Calculated properties

* the Wulff shape of tetragonal (P42/nmc) Hf0.5Zr0.5O2, indexed on the primitive cell, bare, built from the faces (001), (100), (101), (110), (112): r2SCAN+rVV10 (remark: not checked against measurements) area share of the (101) faces 76 %, area share of the (001) faces 8 %, area share of the (110) faces 6 %, area share of the (100) faces 9 %, area share of the (112) faces 0.0 %